DFT results

Compound; System; Theory; Remark; ¹⁷O quadrupole coupling C_Q (eQV_zz/h) [MHz]; EFG asymmetry parameter η
amorphous InGaZnO4; O atom (bonded to 1 In and 2 Ga at 1.84 to 2.24 Å), defect-free, quenched sample 3; r2SCAN; "such values missed their lab check; a learned potential made the glass"; 4.11; 0.44